detailed balance with unit sticking on r2SCAN+rVV10//rev-vdW-DF2 run on Al(acac)I2 fragment (acac = acetylacetonate) on the Al/Rh-terminated RhAl(110) surface, acac: acetylacetonate (remark: the same calculation in rev-vdW-DF2 missed its lab check on binding energies; an adsorbate has partly split; some starts fell apart, so it may be short-lived) finished: log10 of the desorption rate constant in s⁻¹ (200 °C) = -18.1, log10 of the desorption rate constant in s⁻¹ (300 °C) = -11.8, log10 of the desorption rate constant in s⁻¹ (400 °C) = -7.5
rev-vdW-DF2 run on cleavage of adsorbed CH3NC(CH3)(O)NCH3 into a surface-bound N,N'-dimethylacetamidinate ligand and one oxygen adatom on Ru(10-11), Me-amd: N,N'-dimethylacetamidinate (remark: this method missed its lab check) finished: activation barrier from the adsorbed reactant = 0.41 eV
optB88-vdW//rev-vdW-DF2 run on BH adsorbed on Mo(111), 1.2 nm² cell (remark: at best metastable in rev-vdW-DF2; a forced packing, past saturation) finished: mean formation energy per adsorbate (23.3 per nm², against BH3(g) and H2(g)) = -1.21 eV
r2SCAN+rVV10 run on anatase TiO2 co-doped with 2 Sc and 2 Ta on Ti sites per 8 formula units, lowest arrangement found, stress-free, space group P-1, the ideal anatase cell's axes a ≤ b (remark: this method missed its lab check) finished: soft-mode frequency along a = 55 cm-1, soft-mode frequency along b = 119 cm-1, soft-mode frequency along c = 368 cm-1, soft-mode share of the ionic permittivity along a = 0.22, soft-mode share of the ionic permittivity along b = 0.50, soft-mode share of the ionic permittivity along c = 0.43
HSE06 on r2SCAN geometries run on Ge [Fd-3m, cubic], Ga on Ge's site at the 90° Shockley partial, Burgers vector 1/6⟨112⟩, line along ⟨110⟩, glide plane (111), core structure: glide set, with the double-period reconstruction, one defect per 16.1 Å of line (remark: the same calculation in r2SCAN missed its lab check in Si; an electronic state is unsure) finished: binding energy to the dislocation (positive if they attract, Fermi level 0.04 eV above the valence band) = 0.28 eV, binding energy to the dislocation (positive if they attract, Fermi level 0.61 eV above the valence band) = 0.28 eV
DD-PBE0 run on amorphous InGaZnO4 (quenching rate = 270 K/ps) with one O atom replaced by N, at an O site originally bonded to Ga at 1.84 Å, Zn at 1.98 Å, Zn at 2.15 Å, In at 2.20 Å (remark: a learned potential made the glass; not checked against measurements, and a related check on crystals missed; a single hole may be bound too weakly; one site in one model) finished: effective correlation energy U = 0.27 eV
ωB97M-V/C-PCM//B3LYP-D4 run on reaction of the WO3 model cluster WO2(OH)-OWO2OH with two molecules of HF in water that breaks the W–O bond, 3 further explicit waters, etchant at 1 mol/L, its parts already together, a path on which the metal first binds the new group (remark: this method missed its lab check; the change with temperature is unreliable; rough, as its top isn't a saddle; the metal has fewer neighbors than in many solids, so may react far more easily than its film; the metal may hold too few waters; ωB97M-V's barriers on metals are below measured ones; forms with a further bridge, which can be much lower, were left out) finished: log10 of the Eyring rate per bond in s⁻¹ (80 °C, 1 mol/L of preassociated etchant) = 5.8
r2SCAN on r2SCAN+rVV10 geometries run on m-Hf0.5Zr0.5O2 (-111) slab in vacuum (P21/c, 6 cation layers), Hf and Zr in alternate planes, bare, doped with 1 Si for Hf per 44 Å² cell, dopants in the middle layers (remark: not checked against measurements) finished: solution energy (taking up α-cristobalite and giving off monoclinic HfO2) = 2.152 eV per Si, magnitude of the change on doping in the vacuum-level step = 0.44 eV
ωB97X-D3(BJ) run on transition state for the gas-phase reaction of Si(OCH3)3(CH2CH2CH3) with Si(OH)2(OSiH3)2 to give Si(OCH3)2(CH2CH2CH3)(OSi(OH)(OSiH3)2) and CH3OH, singlet path; second reactant: a molecular model of a geminal silanol; surface modeled: silica finished: magnitude of the imaginary frequency = 844 cm-1, total Hirshfeld charge on the first reactant's atoms = 0.13 e
r2SCAN-D4//ωB97X-D3(BJ) run on gas-phase dissociation CuCl(C2Me2) → CuCl + MeC≡CMe, C2Me2: 2-butyne (remark: not checked against measurements) finished: bond dissociation energy at 0 K = 2.14 eV
rev-vdW-DF2 run on SiHCl3 adsorbed on Si/Ti-terminated C54-TiSi2(131) (axes a < b < c) finished: shortest bond from adsorbate Cl to surface Ti = 2.65 Å, longest Cl-Si bond length within the adsorbate = 2.10 Å, Si-H bond length within the adsorbate = 1.48 Å
r2SCAN+rVV10 run on α-PbO2-type TiO2 with 2 N for O and 1 O vacancy in 8 formula units, lowest arrangement found, stress-free, space group P1 (remark: not checked against measurements; the α-PbO2-type cell is partly reconstructed; the α-PbO2-type cell's phonons weren't tested) finished: shortest lattice constant = 4.869 Å, middle lattice constant = 4.961 Å, longest lattice constant = 5.018 Å, volume per formula unit = 29.78 Å³, largest displacement from an ideal site = 1.30 Å
rev-vdW-DF2 + harmonic transition-state theory run on outward transport of nitrogen atoms at the Al3Ta (110) facet terminated by aluminum, 1.4 N atoms/nm², from its most stable site 2.15 to 4.3 Å deep to that up to 2.15 Å deep (remark: not checked against measurements) finished: log10 of the rate constant in s⁻¹ (200 °C) = 1.6, log10 of the rate constant in s⁻¹ (300 °C) = 3.6, log10 of the rate constant in s⁻¹ (400 °C) = 5.0
DFT-PBEsol run on RuAl [Pm-3m, cubic], randomly placed Al vacancies, 2.8 per 100 lattice sites, or 6% of the Al sites finished: shortest distance from Al to the nearest Al = 2.84 Å, shortest distance from Al to the nearest Ru = 2.49 Å, shortest distance from Ru to the nearest Ru = 2.41 Å
HISS run on interstitial H in amorphous Ga-Zn oxide (Ga:Zn = 1:2), Fermi level at the conduction band minimum, against ½H2 (remark: a learned potential made the glass; not checked against measurements) finished: standard deviation over samples of the formation energy at the most stable site (charge +1) = 0.28 eV, standard deviation over samples of the formation energy at the most stable site (charge -1, counting only the hydride at -1) = 0.22 eV
PBEsol on r2SCAN geometries run on Ti5Si3 [P6_3/mcm, hexagonal], Co diffusion by exchange with a vacancy, on Ti's site, paired with a vacancy of Ti (remark: not checked against measurements; activation energies built on it missed their lab check) finished: migration barrier (along [001]) = 2.61 eV, upper bound on the migration barrier (in all three dimensions) = 3.53 eV, top of the highest hop in which the guest moves (above the lowest guest-vacancy pair) = 2.45 eV
DFT-HSE06 run on 4H-SiC [P6_3mc, hexagonal], point defect W_C, on the 2b site with 4 Si neighbours at a mean 1.88 Å finished: distance from the W atom to its nearest neighbour, Si (charge 0) = 2.21 Å, displacement of the W atom from the lattice site (charge 0) = 1.07 Å, distance from the W atom to its nearest neighbour, Si (charge -1) = 2.25 Å, displacement of the W atom from the lattice site (charge -1) = 1.09 Å
r2SCAN+rVV10 run on 1H-WS2 monolayer, free-standing, with one top-side S point vacancy and one V atom, where it lands from above, in a periodic sheet of 80 atoms finished: highest filled level relative to the vacuum (on the atom's side) = -5.19 eV, lowest empty level relative to the vacuum (on the atom's side) = -4.05 eV
r2SCAN-D4//PBE0-D3(BJ) run on the gas-phase reaction SiCl3(OH) → SiCl2(OH) + Cl finished: bond dissociation enthalpy at 298 K = 454.3 kJ/mol
LAK on r2SCAN geometries run on amorphous In-Ga-Zn oxide (In:Ga:Zn = 2:3:1), Ga atom (neighbours O at 1.86, 1.87 and 1.93 Å; nearest metal Ga at 3.04 Å; 1.7 Å from the defect) with the most spin in its sphere at an O vacancy (charge +1; the missing O was bonded to 1 In and 2 Ga; nearest metals Ga at 1.7 Å, In at 2.1 Å, Ga at 2.6 Å, Ga at 2.6 Å and Ga at 3.4 Å) (remark: a learned potential made the glass; this form is never the stable one in HSE06) finished: net s spin on the atom (in its PAW sphere) = 0.134 electrons, net p spin on the atom (in its PAW sphere) = 0.109 electrons, net d spin on the atom (in its PAW sphere) = 0.005 electrons
DFT-PBEsol run on anatase TiO2 supercell of 8 formula units with 1 Ti replaced by Ca and 2 H added interstitially, lowest arrangement found, stress-free, space group P1, the ideal anatase cell's axes a ≤ b, single domain at 0 K and fixed strain (remark: the same calculation in r2SCAN+rVV10 missed its lab check; the cell is polar, so this may be a frozen ferroelectric's response) finished: permittivity between fields of ±1 MV/cm (along b) = 44.8, polarization induced by 1 MV/cm (along b, in the stiffer sense) = 3.74 μC/cm², energy density stored at 1 MV/cm (along b, in the stiffer sense) = 1.81 J/cm³, polarization induced by 1 MV/cm (along b, in the softer sense) = 4.03 μC/cm², energy density stored at 1 MV/cm (along b, in the softer sense) = 1.99 J/cm³
PBEsol ΔSCF on r2SCAN geometries run on ordered Hf0.5Zr0.5O2 [Pc, monoclinic], point defect H_i, polar orthorhombic phase, Hf and Zr in alternate (001) planes, charge -1, atom: Zr with 1 H at 1.95 Å and 7 O at 2.07 to 2.29 Å, 1.9 Å from the defect (remark: such values missed their lab check, which had only other elements) finished: core-level Zr 3d binding-energy shift (relative to the perfect crystal) = -0.53 eV
HSE06+D3(BJ)//r2SCAN+rVV10 run on 1T-PtSe2-monolayer-supported Mo2 cluster, unreacted with the surface (remark: the same calculation in r2SCAN+rVV10 missed its lab check; rests on an intact structure that is metastable against reacting with the surface) finished: energy of the heaped or upright form less the flat-lying form = 0.48 eV
optB88-vdW//rev-vdW-DF2 run on CH3C(O)CHC(CH2)O adsorbed on Al/Co-terminated CoAl(110) (remark: the same calculation in rev-vdW-DF2 missed its lab check) finished: formation energy (against CH4(g), H2O(g) and H2(g)) = 3.78 eV
harmonic transition-state theory on optB88-vdW//rev-vdW-DF2 run on surface reaction CH2C_ads → CH2_ads + C_ads over W(110) (remark: the same calculation in rev-vdW-DF2 missed its lab check on barriers) finished: log10 of the forward rate constant in s⁻¹ (200 °C) = 0.6, log10 of the forward rate constant in s⁻¹ (300 °C) = 2.8, log10 of the forward rate constant in s⁻¹ (400 °C) = 4.4, log10 of the backward rate constant in s⁻¹ (300 °C, per site at unit coverages) = -0.1
PBEsol + a Boltzmann size-effect model run on B2 RuSi, averaged over orientations, single crystal with fully diffuse surfaces (remark: not checked against measurements; its bulk resistivity comes from a calculation that missed its lab check) finished: square-wire resistivity at 295 K (5 nm wide) = 36.3 μΩ cm, square-wire resistivity at 295 K (10 nm wide) = 20.6 μΩ cm, square-wire resistivity at 295 K (20 nm wide) = 12.5 μΩ cm, square-wire resistivity at 295 K (50 nm wide) = 7.44 μΩ cm
optB88-vdW//rev-vdW-DF2 run on reaction CH3C(CH2)CH2* → tmm* + H* on N-terminated ε-TaN(10-11), tmm: trimethylenemethane (remark: the same calculation in rev-vdW-DF2 missed its lab check) finished: activation barrier from the adsorbed reactant = 0.64 eV
HSE06 (partly with r2SCAN force constants) + T-matrix and Boltzmann transport run on monoclinic HfO2 [P21/c], Al on Hf's site, charge +1, no free-carrier scattering, averaged over directions (remark: the same calculation in r2SCAN missed its lab check on dopants that give free carriers; the defect's scattering is probably a little low; the host's anharmonic force constants fit less well than usual; rough, as a distortion around the defect is nearly unstable) finished: lattice thermal conductivity at 300 K (1e17 defects/cm³) = 13.0 W/(m K), lattice thermal conductivity at 300 K (1e18 defects/cm³) = 13.0 W/(m K), lattice thermal conductivity at 300 K (1e19 defects/cm³) = 12.4 W/(m K), lattice thermal conductivity at 300 K (1e20 defects/cm³) = 9.23 W/(m K), lattice thermal conductivity at 300 K (1e21 defects/cm³) = 4.32 W/(m K)
DFT-r2SCAN run on Si3N4 [P6_3/m, hexagonal], cleavage through a sheet of interstitial H in the (10-10) plane, β-Si3N4-type structure, 9.06 H per nm² or 2 per primitive cell of the plane, neutral cell, cut between atomic planes 1.24 Å apart, with Si outermost on both sides finished: rigid separation energy (at a rigid opening of 2.2 Å) = 2.942 J/m², rigid separation energy (rigidly separated, far apart) = 3.110 J/m²
a mean-field microkinetic model on r2SCAN+rVV10//rev-vdW-DF2 (worse than guessing on published processes) run on thermal ALD of CuAl2 on Al-terminated θ-CuAl2(001) from Cu(P(CH3)3)Cp, then AlH3(N(CH3)3), doses: 10 Pa for 2 s then 100 Pa for 10 s, with 5 s purges (remark: this model missed its lab check; the precursor already loosens a ligand as it lands; the model has no sink for the precursor's carbon, so any that stays limits growth; saturation is unsure, as dense layers rebuild the surface; the cycles deposit an excess of the co-reactant's metal, off the film's composition, with solid Al4C3 favoured; the amount may depend on the film's assumed reach; the co-reactant alone keeps depositing its own metal; may be a numerical spike) finished: net Al growth per cycle (100 °C) = 1400 atoms/nm², net Cu growth per cycle (100 °C) = 8.3 atoms/nm²
PBE0-D3(BJ) run on the gas-phase reaction MnI(CO)5 → MnI(CO)4 + CO finished: Mn-C distance to the leaving ligand in the reactant = 1.853 Å, total Wiberg-Mayer bond order to the leaving ligand = 0.71, relaxed force constant of the bond that breaks = 234 N/m, Bader charge on the leaving ligand in the reactant = -0.11 e, electronic dissociation energy to unrelaxed fragments = 170 kJ/mol
r2SCAN+rVV10 run on polar orthorhombic (Pca21) ZrO2 with Ge on 3.12% of the cation sites, stress-free, one quasi-random Zr31GeO64 cell finished: density = 6.016 g/cm³, effective polar phonon frequency = 302 cm-1